Computed values

amorphous indium-gallium oxide (1:5 In:Ga), O atom (bonded to 1 In and 2 Ga; 2.34 Å from the defect) at interstitial H (charge +1; as a hydroxyl; nearest metals Ga at 2.4 Å, Ga at 2.5 Å, Ga at 2.6 Å, Ga at 3.0 Å and Ga at 3.4 Å) by DFT-r2SCAN (remark: not checked against measurements; a learned potential made the glass; without the cell's charged background, about 0.2 eV higher per unit of positive charge; with the core hole its sign may differ) -> initial-state ΔBE(O 1s) vs. the O mean in the defect-free film 0.08 eV, O 1s binding energy shift in the initial-state approximation, relative to the same atom without the defect 0.05 eV
amorphous indium-zinc oxide (1:5 In:Zn), O atom (bonded to 1 In and 3 Zn; to 1 In and 4 Zn without the defect; 2.31 Å from the defect) at an O vacancy (charge +2; the missing O was bonded to 4 Zn; nearest metals Zn at 2.0 Å, Zn at 2.1 Å, Zn at 2.3 Å, Zn at 2.5 Å and Zn at 3.3 Å) by DFT-r2SCAN (remark: not checked against measurements; a learned potential made the glass; includes a lasting rearrangement of the glass; without the cell's charged background, about 0.2 eV higher per unit of positive charge; with the core hole its sign may differ) -> initial-state ΔBE(O 1s) vs. the O mean in the defect-free film 0.19 eV, O 1s binding energy shift in the initial-state approximation, relative to the same atom without the defect 0.42 eV
a-InGaZnO (In:Ga:Zn = 1:3:2), O atom (bonded to 2 Ga and 1 Zn; 3.09 Å from the defect) at interstitial H (charge +1; as a hydroxyl; nearest metals Zn at 2.3 Å, In at 2.6 Å, Ga at 2.8 Å, Zn at 2.9 Å and Ga at 2.9 Å) by DFT-r2SCAN (remark: not checked against measurements; a learned potential made the glass; includes a lasting rearrangement of the glass; without the cell's charged background, about 0.2 eV higher per unit of positive charge; with the core hole its sign may differ) -> initial-state ΔBE(O 1s) vs. the O mean in the defect-free film -0.45 eV, O 1s binding energy shift in the initial-state approximation, relative to the same atom without the defect -0.17 eV
amorphous indium-zinc oxide (1:2 In:Zn), O atom (bonded to 1 In and 3 Zn; 3.02 Å from the defect) at interstitial H (charge -1; as H on metal; nearest metals Zn at 1.6 Å, Zn at 1.7 Å, Zn at 3.2 Å, Zn at 3.2 Å and Zn at 3.2 Å) by DFT-r2SCAN (remark: not checked against measurements; a learned potential made the glass; usually not the lowest form at this charge; without the cell's charged background, about 0.2 eV higher per unit of positive charge; with the core hole its sign may differ) -> initial-state ΔBE(O 1s) vs. the O mean in the defect-free film -0.12 eV, O 1s binding energy shift in the initial-state approximation, relative to the same atom without the defect -0.17 eV
a-InGaZnO (In:Ga:Zn = 2:1:1), O atom (bonded to 2 In, 1 Ga and 1 Zn; 2.38 Å from the defect) at an O vacancy holding one H (charge -1; as H on metal; the missing O was bonded to 1 In, 2 Ga and 1 Zn; nearest metals Ga at 1.6 Å, Ga at 1.6 Å, Zn at 2.1 Å, In at 2.1 Å and In at 3.7 Å) by DFT-r2SCAN (remark: not checked against measurements; a learned potential made the glass; it may ionize in a larger cell; metals trap two of the electrons, and in HSE06 such forms are almost never as stable as charge +1; without the cell's charged background, about 0.2 eV higher per unit of positive charge; with the core hole its sign may differ) -> initial-state ΔBE(O 1s) vs. the O mean in the defect-free film 0.38 eV, O 1s binding energy shift in the initial-state approximation, relative to the same atom without the defect -0.12 eV
a-InGaZnO (In:Ga:Zn = 2:3:1), O atom (bonded to 2 In and 1 Ga; 2.52 Å from the defect) at an O vacancy holding one H (charge +1; as H on metal; the missing O was bonded to 2 In and 2 Ga; nearest metals Ga at 1.9 Å, Ga at 2.2 Å, In at 2.4 Å, In at 2.4 Å and Zn at 3.5 Å) by DFT-r2SCAN (remark: not checked against measurements; a learned potential made the glass; without the cell's charged background, about 0.2 eV higher per unit of positive charge; with the core hole its sign may differ) -> initial-state ΔBE(O 1s) vs. the O mean in the defect-free film 0.29 eV, O 1s binding energy shift in the initial-state approximation, relative to the same atom without the defect 0.47 eV
a-InGaZnO (In:Ga:Zn = 1:2:1), O atom (bonded to 2 In and 2 Zn; 3.44 Å from the defect) at interstitial H (charge -1; as H on metal; nearest metals In at 1.7 Å, Ga at 2.5 Å, Ga at 3.1 Å, Ga at 3.1 Å and In at 3.2 Å) by DFT-r2SCAN (remark: not checked against measurements; a learned potential made the glass; usually not the lowest form at this charge; without the cell's charged background, about 0.2 eV higher per unit of positive charge; with the core hole its sign may differ) -> initial-state ΔBE(O 1s) vs. the O mean in the defect-free film -0.30 eV, O 1s binding energy shift in the initial-state approximation, relative to the same atom without the defect -0.03 eV
amorphous gallium-zinc oxide (1:1 Ga:Zn), O atom (bonded to 1 Ga and 2 Zn; 3.02 Å from the defect) at interstitial H (charge +1; as a hydroxyl; nearest metals Zn at 2.4 Å, Zn at 2.4 Å, Zn at 2.6 Å, Ga at 2.7 Å and Zn at 2.7 Å) by DFT-r2SCAN (remark: not checked against measurements; a learned potential made the glass; includes a lasting rearrangement of the glass; without the cell's charged background, about 0.2 eV higher per unit of positive charge; with the core hole its sign may differ) -> initial-state ΔBE(O 1s) vs. the O mean in the defect-free film -0.23 eV, O 1s binding energy shift in the initial-state approximation, relative to the same atom without the defect -0.03 eV